DFT results

formula, space group, measured, method, result
PO2Cl3, Pc, -, r2SCAN+D4, formation enthalpy -1.06 eV/atom
K2PdO2, Immm, "density = 4.44 g/cm³ (X-ray density, X-ray diffraction)", DFT-HSE06, calculated minimum direct energy gap 3.57 eV; mass density 4.43 g/cm³; formation energy with respect to competing phases -80 meV/atom